DFT results

At the LDA level, ScInAl2O6 in R3 shows a volume per atom of 10.1 Å³ per atom.
According to PBE, Al₂InP₂As in Cm has a volume per atom of 23.4 Å³ per atom.
According to PBEsol, In₂Sc₅N₇ in C2/m has a volume per atom of 11.5 Å³ per atom.
At the LDA level, zinc-blende Sn₀.₅Ge₀.₅ shows a volume per atom of 27.6 Å³ per atom.